{"compound": "Tb2ZrS5", "space_group": "Pnma", "method": "r2SCAN meta-GGA", "distance to the next valence band [eV]": 0.14}
{"compound": "MnGeSe₃", "space_group": "R3̄", "method": "r2SCAN+rVV10", "band centre from the Fermi level (filled shells, Se 4p) [eV]": -3.07}